Computed values

a free-standing (100) film of 6 cation layers cut from antipolar orthorhombic (Pbca) HfO2, indexed on a 10.0 × 5.2 × 5.0 Å cell, 2×1 cell, bare by r²SCAN+rVV10 (remark: not checked against measurements; the k-mesh can miss a band edge) -> electron affinity measured from the bulk EC to the mean of the two surface vacuum levels 3.76 eV